Simulation summary

Within HSE06 hybrid DFT, sodium calcium cerium fluoride (NaCaCeF6) (No. 143) is found to have a maximum magnitude of the atomic-sphere moment μ(Ce) of 0.94 Bohr magnetons. Within HSE06 hybrid DFT, lead cadmium manganese fluoride (PbCdMn2F8) (No. 65) is found to have a maximum magnitude of the atomic-sphere moment μ(Mn) of 4.25 Bohr magnetons.